DFT results

[PBEsol] RuCoPbO6 (P312), neutral missing oxygen atom (v_O), 27-atom simulation cell, with respect to the elemental phases (remark: doubtful): formation energy = 2.3 eV
[PET-OMat-S (machine-learned potential)] Mo2Ru3Si3Ge2 (P2/m), neutral missing ruthenium atom (v_Ru) (next to 2 Ge, 2 Mo, 4 Ru and 6 Si), 30-atom simulation cell, with respect to the elemental phases: formation energy = 1.8 eV
[PBEsol] Cd5HgS3Se3 (P3m1), neutral cadmium interstitial (Cd_i), 36-atom simulation cell, with respect to the elemental phases: formation energy = 0.9 eV
[HSE06+D3(BJ)] In8Se7S (P3m1), neutral Se vacancy (site 2 of 7), 48-atom cell, from the pure elements (remark: doubtful: it includes the strain energy of another functional's geometry): formation energy = 2.9 eV
[PBEsol] TaRu5Al4 (P-1), neutral Al vacancy (site 1 of 2), 30-atom cell, from the pure elements: formation energy = 4.8 eV
[MACE-MPA-0 (machine-learned potential)] Rb2ScInCl6 (R-3), neutral Rb vacancy, 30-atom cell, from the pure elements: formation energy = 3.1 eV
[LDA] ordered Sn0.25Ge0.75 (Cmcm), neutral missing tin atom (v_Sn), 32-atom cell, Ge-rich growth conditions (remark: doubtful: it includes the strain energy of another functional's geometry): formation energy = 2.7 eV
[optB88-vdW] Ag2TcI6 (R-3), neutral lithium interstitial (Li_i), 36-atom simulation cell, with respect to the elemental phases (remark: doubtful: it includes the strain energy of another functional's geometry): formation energy = -1.9 eV
[PET-OMat-S (machine-learned potential)] Nb2WCrC2 (P4mm), neutral missing carbon atom (v_C) (next to 1 Cr and 5 Nb), 24-atom simulation cell, with respect to the elemental phases: formation energy = 1.0 eV
[r²SCAN] Ga8P3As2Sb3 (P3m1), neutral missing gallium atom (v_Ga) (next to 4 P), 48-atom simulation cell, with respect to the elemental phases: formation energy = 4.2 eV
[PET-MAD-S 1.6 (machine-learned potential)] Nb4Pd5 (I4/mmm), neutral missing niobium atom (v_Nb), 27-atom cell, Nb-rich growth conditions: formation energy = 1.6 eV
[MACE-MPA-0 (machine-learned potential)] ScPt5P (P4/mmm), neutral missing phosphorus atom (v_P), 28-atom simulation cell, with respect to the elemental phases: formation energy = 2.4 eV
[HSE06] CdZn3S3Se (P3m1), neutral zinc-on-cadmium antisite defect (Zn_Cd) (next to 4 S), 48-atom simulation cell, with respect to the elemental phases (remark: doubtful: it includes the strain energy of another functional's geometry): formation energy = -0.6 eV
[r²SCAN-L] HfPtS2Se2 (P-3m1), neutral platinum-on-sulfur antisite defect (Pt_S), 24-atom simulation cell, with respect to the elemental phases (remark: doubtful: it includes the strain energy of another functional's geometry): formation energy = 1.9 eV
[r²SCAN] SrCo3B2 (P6/mmm), neutral B vacancy, 36-atom cell, from the pure elements: formation energy = 2.2 eV
[r²SCAN] NbWSi3C5 (P3m1), neutral missing carbon atom (v_C) (site 3 of 5), 40-atom simulation cell, with respect to the elemental phases: formation energy = 3.6 eV
[r²SCAN] Sr6SeTe5 (C2/m), neutral missing strontium atom (v_Sr) (site 1 of 2), 36-atom simulation cell, with respect to the elemental phases: formation energy = 6.5 eV
[r²SCAN] SrHf3As4 (P63/mmc), neutral As vacancy (next to 3 Hf and 3 Sr), 48-atom cell, from the pure elements: formation energy = 3.4 eV
[SevenNet-0 (machine-learned potential)] ZrCu3 (C2/m), neutral boron interstitial (B_i), 36-atom cell, Cu-rich growth conditions: formation energy = 0.2 eV
[PBEsol] Cd2OS (P3m1), neutral S vacancy, 36-atom cell, from the pure elements: formation energy = 1.3 eV
[r²SCAN] ZrCr6Ge6 (P6/mmm), neutral carbon interstitial (C_i), 39-atom simulation cell, with respect to the elemental phases: formation energy = 2.6 eV
[optB88-vdW] MgB2F8 (C2/m), neutral missing fluorine atom (v_F) (site 1 of 3), 33-atom simulation cell, with respect to the elemental phases (remark: doubtful: it includes the strain energy of another functional's geometry): formation energy = 6.6 eV
[MACE-MPA-0 (machine-learned potential)] Hf2TiZrO8 (I-4), neutral zirconium-on-hafnium antisite defect (Zr_Hf) (8-fold site), 48-atom simulation cell, with respect to the elemental phases: formation energy = 0.6 eV
[vdW-DF3-opt1] ScZr3Sn2 (P-4m2), neutral Sn vacancy, 24-atom cell, from the pure elements (remark: doubtful: it includes the strain energy of another functional's geometry): formation energy = 4.1 eV
[BEEF-vdW] YZr2Ga9 (P4/mmm), neutral Zr vacancy, 24-atom cell, from the pure elements (remark: doubtful: it includes the strain energy of another functional's geometry): formation energy = 1.8 eV
[r²SCAN+SOC] Sc3Ru2Au (P4/mmm), neutral Au-on-Ru antisite, 24-atom cell, from the pure elements: formation energy = -0.3 eV
[MACE-MPA-0 (machine-learned potential)] Pt5Zn3 (Cmmm), neutral zinc-on-platinum antisite defect (Zn_Pt) (site 1 of 3), 32-atom cell, Pt-rich growth conditions: formation energy = 0.4 eV
[HSE06] Y8GeAs4S3 (R-3m), neutral As-on-S antisite, 32-atom cell, from the pure elements (remark: doubtful: it includes the strain energy of another functional's geometry): formation energy = 0.9 eV
[SG4] Mg6ZnAl (P-6m2), neutral missing zinc atom (v_Zn), 48-atom simulation cell, with respect to the elemental phases: formation energy = 0.9 eV
[r²SCAN] LaBiO3 (R-3), neutral Bi vacancy, 30-atom cell, from the pure elements: formation energy = 4.2 eV
[r²SCAN] CaMg4Ag2 (P42/mnm), neutral missing calcium atom (v_Ca), 28-atom simulation cell, with respect to the elemental phases: formation energy = 2.6 eV
[PET-OMAD-S (machine-learned potential)] Ca2Pd3Si (R-3m), neutral missing calcium atom (v_Ca), 24-atom simulation cell, with respect to the elemental phases: formation energy = 1.7 eV